Computed values

diamond cubic silicon, gallium–zinc complex (Ga_Si–Zn_Si), charge 0, spin 1/2, about Cs symmetry, nucleus: Si with 4 Si at 2.35 to 2.36 Å, 3.8 Å from the atom with the most spin, mean of 2 alike
functional: HSE06
remark: probably depends on the cell's size
∫(ρ↑ − ρ↓) dV over the atom's Voronoi cell: 0.026 electrons
PAW-sphere s spin population of the atom: 0.001 electrons
spin-up minus spin-down p occupation in the atom's PAW sphere: 0.011 electrons
integrated d spin density inside the atomic PAW sphere: 0.001 electrons

zinc-blende SiGe, vacancy–hydrogen complex (v_Si–H_i), an ordered alloy, charge 0, spin 1/2, about Cs symmetry, nucleus: Ge with 4 Si at 2.40 to 2.41 Å, 3.96 Å from the atom with the most spin, mean of 2 alike
functional: r2SCAN on HSE06 geometries
∫(ρ↑ − ρ↓) dV over the atom's Voronoi cell: 0.037 electrons

beta-Si3N4 (P63/m), Fe on Si's site, charge -2, spin 2, about Cs symmetry, nucleus: Si with 4 N at 1.65 to 1.75 Å, 2.99 Å from the atom with the most spin
functional: r2SCAN on HSE06 geometries
∫(ρ↑ − ρ↓) dV over the atom's Voronoi cell: 0.009 electrons

A-type lanthanum(III) oxide, hydrogen–oxygen complex (H_i–O_i), charge 0, spin 1/2, about Cs symmetry, nucleus: La with 8 O at 2.34 to 3.02 Å, 2.39 Å from the atom with the most spin
functional: DD-PBE0 on HSE06 geometries
remark: this charge is never the stable one
∫(ρ↑ − ρ↓) dV over the atom's Voronoi cell: -0.009 electrons

IGZO (P2/m), aluminum–vacancy complex (Al_Ga–v_Ga), Ga and Zn ordered in rows, charge -2, spin 1/2, about Cs symmetry, nucleus: Zn with 5 O at 1.99 to 2.08 Å, 2.08 Å from the atom with the most spin, mean of 2 alike
functional: HSE06
∫(ρ↑ − ρ↓) dV over the atom's Voronoi cell: -0.002 electrons
PAW-sphere s spin population of the atom: -0.003 electrons
spin-up minus spin-down p occupation in the atom's PAW sphere: -0.004 electrons
integrated d spin density inside the atomic PAW sphere: 0.004 electrons

α-aluminium oxide (R-3c), silicon–hydrogen complex (Si_Al–H_i), charge -1, spin 1/2, about C3 symmetry, nucleus: Al with 6 O at 1.84 to 1.98 Å, 3.2 Å from the atom with the most spin, mean of 3 alike
functional: HSE06
∫(ρ↑ − ρ↓) dV over the atom's Voronoi cell: 0.003 electrons
PAW-sphere s spin population of the atom: 0.001 electrons
spin-up minus spin-down p occupation in the atom's PAW sphere: 0.001 electrons
integrated d spin density inside the atomic PAW sphere: 0.001 electrons

monoclinic hafnium dioxide (P21/c), tantalum interstitial, charge 0, spin 1/2, about C1 symmetry, nucleus: Hf with 7 O at 2.04 to 2.26 Å, 3.78 Å from the atom with the most spin
functional: DD-PBE0 on HSE06 geometries
∫(ρ↑ − ρ↓) dV over the atom's Voronoi cell: 0.004 electrons

4H-silicon carbide, chromium substituting for silicon, 4H polytype, charge +1, spin 1/2, on the hexagonal site of Si, about C1 symmetry, nucleus: Si with 4 C at 1.88 to 1.91 Å, 3.1 Å from the atom with the most spin, mean of 3 alike
functional: HSE06
∫(ρ↑ − ρ↓) dV over the atom's Voronoi cell: 0.005 electrons
PAW-sphere s spin population of the atom: 0.002 electrons
spin-up minus spin-down p occupation in the atom's PAW sphere: 0.003 electrons
integrated d spin density inside the atomic PAW sphere: -0.001 electrons

sinoite (disilicon dinitride oxide), phosphorus substituting for silicon, charge -2, spin 1/2, about C1 symmetry, nucleus: P with 1 O at 1.63 Å and 1 N at 1.76 Å, part of the defect and with the most spin
functional: HSE06
remark: this charge is never the stable one
∫(ρ↑ − ρ↓) dV over the atom's Voronoi cell: 0.658 electrons
PAW-sphere s spin population of the atom: 0.020 electrons
spin-up minus spin-down p occupation in the atom's PAW sphere: 0.398 electrons
integrated d spin density inside the atomic PAW sphere: 0.009 electrons

alpha-quartz SiO2 (P3221), Sn on Si's site next to interstitial F, charge 0, spin 1/2, about C1 symmetry, nucleus: Sn with 4 O at 1.90 to 2.07 Å and 1 F at 2.02 Å, part of the defect, 2.07 Å from the atom with the most spin
functional: DD-PBE0 on HSE06 geometries
remark: HSE06, which gave the structure, may spread the hole too far
∫(ρ↑ − ρ↓) dV over the atom's Voronoi cell: -0.011 electrons

hafnium orthosilicate (I41/amd), missing hafnium atom, charge -3, spin 1/2, about Cs symmetry, nucleus: Hf with 8 O at 2.08 to 2.30 Å, 4.23 Å from the atom with the most spin
functional: DD-PBE0 on HSE06 geometries
remark: this charge is never the stable one
∫(ρ↑ − ρ↓) dV over the atom's Voronoi cell: 0.000 electrons

diamond-cubic germanium (Fd-3m), single vacancy, at the measured lattice, charge -1, spin 1/2, about Cs symmetry, nucleus: Ge with 4 Ge at 2.46 to 2.53 Å, 5.75 Å from the atom with the most spin
functional: r2SCAN on HSE06 geometries
remark: probably depends on the cell's size; sensitive to the k-mesh
∫(ρ↑ − ρ↓) dV over the atom's Voronoi cell: 0.034 electrons

cubic gallium(III) arsenide, vacancy–hydrogen complex (v_Ga–H_i), charge 0, spin 1, about Cs symmetry, nucleus: Ga with 4 As at 2.44 to 2.47 Å, 2.44 Å from the atom with the most spin, mean of 2 alike
functional: DD-PBE0 on HSE06 geometries
remark: the ground state is unsure
∫(ρ↑ − ρ↓) dV over the atom's Voronoi cell: 0.011 electrons